We ran r²SCAN+rVV10 on a surface Co atom (bonded to 9 Co, and to 2 C and Co of the adsorbate; 0.2 Å above the adsorbate-free surface's top heavy atom; one of 2 alike) beside intact adsorbed CoCp2 on bare (0001)-oriented cobalt surface (at a coverage of 1.19/nm²) (remark: partly dissociated, with a bond stretched by over 18%; at best metastable, as a reacted form is lower) and found that its shortest bond length Co-Co is 2.42 Å, its longest bond length Co-Co is 2.56 Å, its shortest bond length Co-C (to the adsorbate) is 2.26 Å, its longest bond length Co-C (to the adsorbate) is 2.29 Å and its bond length Co-Co (to the adsorbate) is 2.66 Å.